Formula, Case, Method, Remark, Result
"largely disordered Mg₃Re/a-HfO₂ interface, with 4.5 interfacial O atoms per nm²", -, r2SCAN, a learned potential made the glass; this method failed its lab check, effective work function (EWF) 3.446 eV
BaZnF₄ (010) on a SrHfO₃ (001) substrate, -, r2SCAN+rVV10, -, W_sep 1.44 J m-2; shortest film–substrate distance 1.88 Å; interface dipole potential step ΔV -0.33 eV
Pt₂Si(001) contact to Si(001) with carbon substituted for silicon at the interface, 1.69×10¹⁴ cm⁻², r2SCAN, another sort of site lies lower; the contact is strongly strained; a lone dopant may differ; an idealized interface; this method failed its lab check, energy at the Si site in bulk Pt₂Si relative to the main interface site 3.88 eV
HoRh (111) on a Zr₃O (0001) substrate, -, r2SCAN+rVV10, -, W_sep 3.69 J m-2; shortest film–substrate distance 2.47 Å; work function of the film minus that of the substrate -0.35 eV
Cmcm TiSi2(021) on Pnma SnS(100), -, r2SCAN+rVV10, -, shortest film–substrate distance 2.56 Å; interface dipole potential step ΔV 0.65 eV
TaIrTe₄ (001) on a HfN (100) substrate, -, r2SCAN+rVV10, -, W_sep 1.25 J m-2; shortest film–substrate distance 2.88 Å; work function of the film minus that of the substrate 2.29 eV
TiAl (110) on a TiN (100) substrate, -, r2SCAN+rVV10, -, W_sep 2.02 J m-2; shortest film–substrate distance 2.09 Å; work function of the film minus that of the substrate 1.38 eV
Ti₈C₅ (011̄2) on a cubic GeTe (100) substrate, -, r2SCAN+rVV10, this method failed a lab check: work of separation, W_sep 2.00 J m-2